First-principles data

When a wurtzite-structured AlN(0001) thin film with ruthenium (0001) top and bottom electrodes shorted together (10 cation planes thick, hcp Ru strained to fit the film, abrupt single-domain model) is calculated with LDA on r2SCAN+rVV10 geometries (remark: not checked against measurements; sensitive to the k-mesh), the E⊥ in the film (normal to the film plane, negative if opposing P) is 0.8 MV/cm.